First-principles data

| crystal | space group | system | theory | remark | result |
|---|---|---|---|---|---|
| SnCd5Se3TeS2 | Cm | on the lattice of SnGe5Se3TeS2 | PBEsol | - | density of states within about 0.4 eV of the Fermi energy 0.120 states/eV per atom |
| intermetallic Au2SnBi | Pmma | - | r²SCAN | doubtful | density of states within about 0.4 eV of the Fermi energy 0.386 states/eV per atom |
| ordered Sr0.25Ca1.75Ni | P1 | +3% isotropic strain within the (100) plane | r²SCAN+rVV10 | - | density of states within about 0.4 eV of the Fermi energy 0.804 states/eV per atom |
| intermetallic Ni5Cu7 | P3m1 | -1.2% isotropic strain within the (0001) plane | r²SCAN | - | density of states within about 0.4 eV of the Fermi energy 0.727 states/eV per atom; largest local magnetic moment (spin contribution) 0.636 Bohr magnetons |
| scandium germanide Sc5Ge3 | P63/mcm | +1.6% uniaxial strain parallel to [1-100] | HSE06 | - | density of states within about 0.4 eV of the Fermi energy 0.425 states/eV per atom; E(ε) − E(0) 3.122 meV per atom; stress along the uniaxial loading direction (positive for tension) 3.074 GPa |
| MnIn12 | Im-3 | at 1 GPa | LDA (VWN) | - | density of states within about 0.4 eV of the Fermi energy 0.530 states/eV per atom; spin polarisation of the electronic states near the Fermi level -19.58 %; largest local magnetic moment (spin contribution) 3.611 Bohr magnetons |
| Mg4Hf4Cu3AgAu4 | P-43m | - | rMS-RPBEl | - | density of states within about 0.4 eV of the Fermi energy 0.452 states/eV per atom |
| intermetallic Mg4Ta2Pd3Ir3 | P4/mmm | - | PBEsol | - | density of states within about 0.4 eV of the Fermi energy 0.525 states/eV per atom; GH 66.75 GPa; Hill Young's modulus EH 173.7 GPa; single-crystal elastic constant C11 237.2 GPa; single-crystal elastic constant C12 82.63 GPa; single-crystal elastic constant C13 126.3 GPa |